According to DFT (r2SCAN), Na substituting for Pb (site 3 of 3) in Pb5Sn3Te8 in Cmmm (1 in 10) (remark: doubtful: the cells may differ in a second way, such as a distortion that only some of them made, so their differences needn't come from the stated change) has a length of lattice vector a of 12.90 angstrom, a b-axis length of 13.00 angstrom, a lattice constant c of 6.446 angstrom, a doped-site bond distance d_avg, averaged over the 6 nearest neighbours of 3.222 angstrom and a volume change per atom of -0.550 %.
At the DFT (r2SCAN) level, P substituting for Se (site 4 of 4) in a sheet of Zr3TaSe8 (12.5% P) shows a length of lattice vector a of 3.734 angstrom, a b-axis length of 13.04 angstrom, a separation of the outermost nuclei along the surface normal of 3.213 angstrom, a doped-site bond distance d_avg, averaged over the 3 nearest neighbours of 2.527 angstrom and an areal strain based on area per atom of 1.153 %.
At the DFT (r2SCAN) level, Cl at the N position in gallium nitride (GaN) (25% Cl-doped) shows a length of lattice vector a of 3.184 angstrom, a lattice constant c of 6.576 angstrom, a doped-site bond distance d_avg, averaged over the 4 nearest neighbours of 2.935 angstrom and a volume change per atom of 26.96 %.
According to DFT (r2SCAN), Sn3GeSi6 in Cm has a length of lattice vector a of 13.61 angstrom, a b-axis length of 4.086 angstrom and a lattice constant c of 10.05 angstrom.
At the DFT-PBEsol level, a sheet of GeS shows a length of lattice vector a of 3.729 angstrom, a b-axis length of 5.492 angstrom, a nearest-neighbor distance averaged over all atoms of 2.372 angstrom, a separation of the outermost nuclei along the surface normal of 2.424 angstrom and an average distance between Ge and its 3 nearest neighbours of 2.460 angstrom.
According to DFT (r2SCAN), intermetallic YSc3Cu4 in No. 123 has a length of lattice vector a of 4.658 angstrom and a lattice constant c of 6.601 angstrom.
At the DFT (r2SCAN) level, Mo at the Ge position in L12 Ni3Ge (25% Mo-doped) shows a length of lattice vector a of 3.549 angstrom, a doped-site bond distance d_avg, averaged over the 12 nearest neighbours of 2.503 angstrom and a volume change per atom of 1.437 %.
At the DFT (r2SCAN) level, Cu at the Co position in intermetallic Co2NiAl5 in No. 166 (25% Cu-doped) shows a length of lattice vector a of 2.723 angstrom, a lattice constant c of 51.50 angstrom, a doped-site bond distance d_avg, averaged over the 12 nearest neighbours of 2.628 angstrom and a volume change per atom of 0.374 %.
At the DFT (r2SCAN) level, yttrium scandium nitride (YScN2) in No. 166 shows a length of lattice vector a of 3.326 angstrom, a lattice constant c of 16.29 angstrom, a mass density of 5.168 g/cm3, a nearest-neighbor distance averaged over all atoms of 2.330 angstrom and a shortest interatomic distance d_min of 2.307 angstrom.
At the DFT-PBEsol level, Mn substituting for Al (12-fold site) in Fe5Al8 in I-43m (1 in 16) shows a length of lattice vector a of 8.708 angstrom, a doped-site bond distance d_avg, averaged over the 12 nearest neighbours of 2.483 angstrom and a volume change per atom of -0.567 %.
According to DFT (r2SCAN), CuInSiO4 in Imma has a length of lattice vector a of 5.727 angstrom, a b-axis length of 6.983 angstrom and a lattice constant c of 7.714 angstrom.
According to DFT (r2SCAN), Cu at the Pd position (site 2 of 5) in intermetallic Pd12AuBi3 in No. 123 (site fraction 1/24) has a length of lattice vector a of 4.079 angstrom, a lattice constant c of 16.11 angstrom, a doped-site bond distance d_avg, averaged over the 12 nearest neighbours of 2.843 angstrom and a volume change per atom of -0.312 %.
According to DFT-PBEsol, Mn4CuAl5 in P4/mmm has a length of lattice vector a of 2.751 angstrom, a lattice constant c of 16.82 angstrom, a mass density of 5.454 g/cm3, a nearest-neighbor distance averaged over all atoms of 2.563 angstrom and a shortest interatomic distance d_min of 2.547 angstrom.
At the DFT (r2SCAN) level, Ag at the Ta position in A15 Ta3Au (site fraction 1/24) shows a length of lattice vector a of 5.213 angstrom, a doped-site bond distance d_avg, averaged over the 14 nearest neighbours of 3.037 angstrom and a volume change per atom of -0.177 %.
According to DFT (r2SCAN), intermetallic KSrBi in No. 194 has a length of lattice vector a of 5.928 angstrom, a lattice constant c of 7.325 angstrom, a mass density of 5.001 g/cm3, a nearest-neighbor distance averaged over all atoms of 3.503 angstrom and a shortest interatomic distance d_min of 3.423 angstrom.
At the DFT (r2SCAN) level, magnesium nickel phosphide (MgNi4P2) in No. 136 shows a length of lattice vector a of 6.971 angstrom and a lattice constant c of 3.465 angstrom.